Simulation summary

amorphous In-Ga-Zn oxide (In:Ga:Zn = 4:2:3), O atom (bonded to 2 In and 1 Ga at 1.87 to 2.32 Å), defect-free, quenched sample 1 by HSE06 on r2SCAN geometries (remark: such values missed their lab check; a learned potential made the glass) → oxygen-17 quadrupolar coupling C_Q 5.30 MHz
rutile TiO2 with 1 Sn for Ti in 8 formula units, (001) film at 0% biaxial strain, space group C2/m, the ideal rutile cell's axes a ≤ b by r2SCAN+rVV10 (remark: not checked against measurements) → unit-cell dimension a 4.610 Å, lattice parameter b 4.610 Å, length of lattice vector c 2.983 Å, formula-unit volume 31.69 Å3, maximum lattice angle deviation from 90° 0.1 °
CH$_{3}$C(CH$_{2}$)CH$_{3}$ adsorbed on the Ir(111) surface by RPBE//rev-vdW-DF2 (remark: the same calculation in rev-vdW-DF2 missed its lab check) → E$_{ad}$ (negative = bound) -0.03 eV, formation energy relative to CH$_{4}$(g) and H$_{2}$(g) 3.65 eV
non-polar orthorhombic (Pbcn) Hf0.5Zr0.5O2 with S on 3.12% of the anion sites, cell and ions relaxed to zero stress, single Hf$_{16}$Zr$_{16}$O$_{62}$S$_{2}$ SQS cell by r2SCAN meta-GGA (remark: not checked against measurements) → energy relative to the polar o-phase (Pca2_1) 10.6 meV per formula unit